Formula & Case & Method & Remark & Copper 2p3/2 core-electron binding energy shift (ΔCEBE) from the same level in the substrate [eV] \\
\hline
clean Cu$_2$O(111) surface & surface Cu atom (bonded to 2 O; 1.1 Å below the adsorbate-free surface's top heavy atom; one of 2 alike) beside reacted AlMe3 (split into CH3Al (on O), CH3 (on O) and CH3CuO (with CuO from the slab, with no bond to the surface)), coverage 0.81 per nm² & HSE06 ΔSCF on r²SCAN+rVV10 geometries & its lab check passed, but had no case like this; another termination may be more stable; the surface is metastable, as it has a lower form; includes a rearrangement of the slab; other products may be lower; less sure for a transition metal in a compound & 0.17 \\